DFT-PBEsol predicts that Hf$_{3}$NbMn$_{4}$ [Pmmm, No. 47] has a density of states within about 0.2 eV of the Fermi level of 1.026 states/eV per atom.
DFT-PBEsol predicts that rutile TaO$_{2}$ [P4$_{2}$/mnm, No. 136] has a formation energy of -2.6 eV per atom.
DFT-r2SCAN gives Pt$_{2}$Fe$_{5}$Pd [Imm2, No. 44] (in the unit cell of Mn$_{2}$Fe$_{5}$Pd) a calculated band gap of 0.0 eV.
MACE-MPA-0 (machine-learned potential) gives Ta$_{7}$Pd$_{6}$ [R$\bar{3}$m, No. 166] (remark: without LO-TO splitting) a highest zone-center phonon frequency of 316 cm⁻¹.